Computed values

Task: estimate the r2SCAN result for Nb3Ta3C2N (P3).
Answer: theoretical density 11.54 g/cc, mean nearest-neighbour (NN) spacing 2.170 Å, lattice parameter along the a axis 5.378 Å, cell length c 4.937 Å, average distance between N and its 6 nearest neighbours 2.169 Å and average distance between C and its 6 nearest neighbours 2.183 Å